DFT results

crystal; system; functional; remark; Gibbs energy barrier at 25 °C (largest rise from the reactants or any minimum reached first) [kJ/mol]
OH⁻/N(CH3)4⁺-driven aqueous cleavage of the Si-O bond in the SiO_xN_y model cluster Si(NH2)(OH)2-OSiH3; associative route in 1 M pre-associated etchant with 3 extra explicit solvent waters, an alternative to the lowest-lying route located; ωB97M-V/SMD//B3LYP-D4; this method missed its lab check; 64.0